DFT results

When TaCu2Al (P4mm) is calculated with AM05, the density of states within about 0.4 eV of the Fermi level is 0.382 states/eV per atom.

We ran r²SCAN+SOC on In<sub>2</sub>Ga<sub>3</sub>AsSb<sub>4</sub>(100) (Imm2) (4.4-Å-thick slab) (remark: doubtful: it includes the strain energy of another functional's geometry) and found that its surface energy is 0.41 J/m².